HfN (space group P63/mmc), (10-10) surface, 10.8 Å film | DFT-r2SCAN | electron work function 3.94 eV [experiment: HfN (Fm-3m): work function = 3.7 eV]
RbK2SnSb3 (space group Cm), (010) face, thickness t = 4.3 Å | HISS+SOC | theoretical band-gap energy 0.59 eV
chromium monosilicide (space group P4/nmm), neutral C(i), cell size N_atoms = 32 | DFT-r2SCAN | maximum atomic displacement in the host lattice 0.278 angstrom
Zr6Al2P (space group P-62m) | HISS+SOC | D(E) averaged from about 0.4 eV below to about 0.4 eV above EF 0.582 states/eV per atom